When HP-bismuth(III) oxide is calculated with DFT (r2SCAN), the ε(0) is 39.1. Measurements on Bi2O3 (P21/c) find a static permittivity of 18.2 (298 K, at 2 MHz). When Zr2TiSnO8 (space group P2) is calculated with DFT (r2SCAN), the ε(0) is 25.5. We ran r2SCAN+U and HSE06 on ScIn2CrO6 (space group R3) and found that its ε(0) is 13.9. When triclinic zinc molybdate is calculated with DFT (r2SCAN), the ε(0) is 8.5. Experimentally, ZnMoO4 (P-1) has a static permittivity of 8.67 (ceramic, microwave frequency). We ran r2SCAN and r2SCAN+rVV10 on vacancy-ordered double perovskite rubidium hexabromostannate (space group Fm-3m) (remark: has imaginary modes) and found that its ε(0) is 6.8. We ran DFT (r2SCAN) on AlGaZn$_{3}$Se$_{6}$ (space group R3) and found that its ε(0) is 9.2. We ran r2SCAN+U and HSE06 on NiGeIrO$_{6}$ (space group P-31c) and found that its ε(0) is 18.9. We ran r2SCAN and PBEsol+U on NiBa$_{3}$ON$_{2}$ (space group P4/mmm) and found that its ε(0) is 40.5. When gamma-manganese dioxide (space group C2/m) is calculated with r2SCAN+U and HSE06, the ε(0) is 16.5. In experiments on MnO2 (pyrolusite, P42/mnm), the static permittivity is 12.8. We ran r2SCAN+U and PBEsol+U on Co$_{2}$Te$_{3}$O$_{8}$ (space group C2/c) and found that its ε(0) is 15.8. When AsSF (space group P2$_{1}$/m) is calculated with r2SCAN and r2SCAN+rVV10, the ε(0) is 6.5. When Zn4P6N12S (space group I-43m) is calculated with DFT (r2SCAN), the ε(0) is 8.1.